Computed values

Formula & System & Method & Remark & Result \\
\hline
gas-phase reaction NiBr → Ni + Br & - & a collision-limit estimate on ωB97M-V//PBE0-D3(BJ) & not checked against measurements; a ground state's spin is unsure & log10 of an upper bound on the high-pressure rate constant in s⁻¹ at 200 °C -20.1; log10 of an upper bound on the high-pressure rate constant in s⁻¹ at 300 °C -14.0; log10 of an upper bound on the high-pressure rate constant in s⁻¹ at 400 °C -9.7 \\
the gas-phase reaction Y(vinyl)Cl2 → YCl2 + vinyl & - & a collision-limit estimate on CCSD(T)//PBE0-D3(BJ) & not checked against measurements & log10 of an upper bound on the high-pressure rate constant in s⁻¹ at 200 °C -19.5; log10 of an upper bound on the high-pressure rate constant in s⁻¹ at 300 °C -12.8; log10 of an upper bound on the high-pressure rate constant in s⁻¹ at 400 °C -8.2 \\
the gas-phase reaction In(nacnac)3 → In(nacnac)2 + nacnac & nacnac: N,N'-dimethyl-2,4-pentanediiminato & a collision-limit estimate on PBE0-D3(BJ) & not checked against measurements & log10 of an upper bound on the high-pressure rate constant in s⁻¹ at 200 °C -13.2; log10 of an upper bound on the high-pressure rate constant in s⁻¹ at 300 °C -6.9; log10 of an upper bound on the high-pressure rate constant in s⁻¹ at 400 °C -2.5 \\
the gas-phase reaction LaCp3(AsH3) → LaCp3 + AsH3 & - & a collision-limit estimate on CCSD(T)//PBE0-D3(BJ) & not checked against measurements; at the collision or kT/h limit & log10 of an upper bound on the high-pressure rate constant in s⁻¹ at 300 °C 13.1 \\
gas-phase reaction GaMeCl2 → GaMeCl + Cl & - & a collision-limit estimate on ωB97M(2)//PBE0-D3(BJ) & not checked against measurements & log10 of an upper bound on the high-pressure rate constant in s⁻¹ at 200 °C -30.4; log10 of an upper bound on the high-pressure rate constant in s⁻¹ at 300 °C -22.2; log10 of an upper bound on the high-pressure rate constant in s⁻¹ at 400 °C -16.4 \\
gas-phase reaction B(OH) → B + OH & - & a collision-limit estimate on r2SCAN-D4//PBE0-D3(BJ) & not checked against measurements & log10 of an upper bound on the high-pressure rate constant in s⁻¹ at 200 °C -54.9; log10 of an upper bound on the high-pressure rate constant in s⁻¹ at 300 °C -42.5; log10 of an upper bound on the high-pressure rate constant in s⁻¹ at 400 °C -33.8 \\
the gas-phase reaction SnF3 → SnF2 + F & - & a collision-limit estimate on r2SCAN-D4//PBE0-D3(BJ) & not checked against measurements & log10 of an upper bound on the high-pressure rate constant in s⁻¹ at 200 °C -13.9; log10 of an upper bound on the high-pressure rate constant in s⁻¹ at 300 °C -8.6; log10 of an upper bound on the high-pressure rate constant in s⁻¹ at 400 °C -4.9 \\
gas-phase reaction [PbMe2]2 → 2 PbMe2 & - & a collision-limit estimate on ωB97M(2)//PBE0-D3(BJ) & not checked against measurements; at the collision or kT/h limit & log10 of an upper bound on the high-pressure rate constant in s⁻¹ at 400 °C 13.1 \\
gas-phase reaction TaHCl4 → TaHCl3 + Cl & - & a collision-limit estimate on ωB97M(2)//PBE0-D3(BJ) & not checked against measurements & log10 of an upper bound on the high-pressure rate constant in s⁻¹ at 200 °C -25.0; log10 of an upper bound on the high-pressure rate constant in s⁻¹ at 300 °C -17.6; log10 of an upper bound on the high-pressure rate constant in s⁻¹ at 400 °C -12.4 \\
the gas-phase reaction NbCl4(OtBu) → NbCl4 + OtBu & - & a collision-limit estimate on ωB97M(2)//PBE0-D3(BJ) & not checked against measurements & log10 of an upper bound on the high-pressure rate constant in s⁻¹ at 200 °C -18.8; log10 of an upper bound on the high-pressure rate constant in s⁻¹ at 300 °C -12.2; log10 of an upper bound on the high-pressure rate constant in s⁻¹ at 400 °C -7.5 \\
gas-phase reaction ZnCl(SH) → ZnCl + SH & - & a collision-limit estimate on CCSD(T)//PBE0-D3(BJ) & not checked against measurements & log10 of an upper bound on the high-pressure rate constant in s⁻¹ at 200 °C -22.0; log10 of an upper bound on the high-pressure rate constant in s⁻¹ at 300 °C -15.2; log10 of an upper bound on the high-pressure rate constant in s⁻¹ at 400 °C -10.4 \\
gas-phase reaction Ti(NHtBu)(OMe)3 → Ti(OMe)3 + NHtBu & - & a collision-limit estimate on PBE0-D3(BJ) & not checked against measurements & log10 of an upper bound on the high-pressure rate constant in s⁻¹ at 200 °C -12.4; log10 of an upper bound on the high-pressure rate constant in s⁻¹ at 300 °C -6.4; log10 of an upper bound on the high-pressure rate constant in s⁻¹ at 400 °C -2.2 \\
gas-phase reaction TiF4(SMe2) → TiF4 + Me2S & - & a collision-limit estimate on CCSD(T)//PBE0-D3(BJ) & not checked against measurements & log10 of an upper bound on the high-pressure rate constant in s⁻¹ at 200 °C 11.4; log10 of an upper bound on the high-pressure rate constant in s⁻¹ at 300 °C 12.5 \\
the gas-phase reaction Rh(acac)3 → Rh(acac)2 + acac & acac: acetylacetonato & a collision-limit estimate on r2SCAN-D4//PBE0-D3(BJ) & not checked against measurements & log10 of an upper bound on the high-pressure rate constant in s⁻¹ at 200 °C -11.9; log10 of an upper bound on the high-pressure rate constant in s⁻¹ at 300 °C -5.9; log10 of an upper bound on the high-pressure rate constant in s⁻¹ at 400 °C -1.7 \\
gas-phase reaction TiCl2(NMe2)2 → TiCl2(NMe2) + NMe2 & - & a collision-limit estimate on ωB97M-V//PBE0-D3(BJ) & not checked against measurements; unsure, as CCSD(T) disagrees & log10 of an upper bound on the high-pressure rate constant in s⁻¹ at 200 °C -12.5; log10 of an upper bound on the high-pressure rate constant in s⁻¹ at 300 °C -7.0; log10 of an upper bound on the high-pressure rate constant in s⁻¹ at 400 °C -3.1 \\
gas-phase reaction RhCp(CO)2 → RhCp(CO) + CO & - & a collision-limit estimate on ωB97M(2)//PBE0-D3(BJ) & not checked against measurements; a ground state's spin is unsure & log10 of an upper bound on the high-pressure rate constant in s⁻¹ at 200 °C -7.9; log10 of an upper bound on the high-pressure rate constant in s⁻¹ at 300 °C -3.4; log10 of an upper bound on the high-pressure rate constant in s⁻¹ at 400 °C -0.2 \\
gas-phase reaction TiCpI3 → TiCpI2 + I & - & a collision-limit estimate on ωB97M(2)//PBE0-D3(BJ) & not checked against measurements & log10 of an upper bound on the high-pressure rate constant in s⁻¹ at 200 °C -7.9; log10 of an upper bound on the high-pressure rate constant in s⁻¹ at 300 °C -3.3; log10 of an upper bound on the high-pressure rate constant in s⁻¹ at 400 °C -0.1 \\
gas-phase reaction Fe(CO)4(NCMe) → Fe(CO)4 + MeCN & NCMe: acetonitrile & a collision-limit estimate on r2SCAN-D4//PBE0-D3(BJ) & not checked against measurements; a ground state's spin is unsure & log10 of an upper bound on the high-pressure rate constant in s⁻¹ at 200 °C 6.8; log10 of an upper bound on the high-pressure rate constant in s⁻¹ at 300 °C 8.9; log10 of an upper bound on the high-pressure rate constant in s⁻¹ at 400 °C 10.4 \\
gas-phase reaction Mo(SiH3)F5 → MoF5 + SiH3 & - & a collision-limit estimate on ωB97M-V//PBE0-D3(BJ) & not checked against measurements & log10 of an upper bound on the high-pressure rate constant in s⁻¹ at 200 °C 8.1; log10 of an upper bound on the high-pressure rate constant in s⁻¹ at 300 °C 9.9; log10 of an upper bound on the high-pressure rate constant in s⁻¹ at 400 °C 11.2 \\
the gas-phase reaction [WH5]2 → 2 WH5 & - & a collision-limit estimate on r2SCAN-D4//PBE0-D3(BJ) & not checked against measurements & log10 of an upper bound on the high-pressure rate constant in s⁻¹ at 200 °C -21.9; log10 of an upper bound on the high-pressure rate constant in s⁻¹ at 300 °C -14.7; log10 of an upper bound on the high-pressure rate constant in s⁻¹ at 400 °C -9.7 \\
the gas-phase reaction GeCl3(OEt) → GeCl3 + OEt & - & a collision-limit estimate on PBE0-D3(BJ) & not checked against measurements & log10 of an upper bound on the high-pressure rate constant in s⁻¹ at 200 °C -16.8; log10 of an upper bound on the high-pressure rate constant in s⁻¹ at 300 °C -10.3; log10 of an upper bound on the high-pressure rate constant in s⁻¹ at 400 °C -5.8 \\
gas-phase reaction HfCp2(NEtMe)2 → HfCp2(NEtMe) + NEtMe & - & a collision-limit estimate on ωB97M-V//PBE0-D3(BJ) & not checked against measurements & log10 of an upper bound on the high-pressure rate constant in s⁻¹ at 200 °C -13.4; log10 of an upper bound on the high-pressure rate constant in s⁻¹ at 300 °C -7.4; log10 of an upper bound on the high-pressure rate constant in s⁻¹ at 400 °C -3.2 \\
gas-phase reaction SiEt(NMe2)3 → SiEt(NMe2)2 + NMe2 & - & a collision-limit estimate on ωB97M(2)//PBE0-D3(BJ) & not checked against measurements & log10 of an upper bound on the high-pressure rate constant in s⁻¹ at 200 °C -25.1; log10 of an upper bound on the high-pressure rate constant in s⁻¹ at 300 °C -17.1; log10 of an upper bound on the high-pressure rate constant in s⁻¹ at 400 °C -11.6 \\
gas-phase reaction W(vtms)(CO)5 → W(CO)5 + SiMe3(vinyl) & vtms: vinyltrimethylsilane & a collision-limit estimate on r2SCAN-D4//PBE0-D3(BJ) & not checked against measurements & log10 of an upper bound on the high-pressure rate constant in s⁻¹ at 200 °C 4.1; log10 of an upper bound on the high-pressure rate constant in s⁻¹ at 300 °C 6.8; log10 of an upper bound on the high-pressure rate constant in s⁻¹ at 400 °C 8.8 \\